Mo$_{5}$RuRhAl (Pmm2); DFT-HSE06; formation energy -0.1 eV per atom
Li$_{2}$CdPbBr$_{6}$ (R3); DFT-PBEsol; formation energy -1.3 eV per atom
Pb2CdSSe2 (Imm2); DFT-PBEsol; formation energy -0.5 eV per atom
Ti$_{2}$ZrSnS$_{8}$ (Cm); rVV10; formation energy -1.2 eV per atom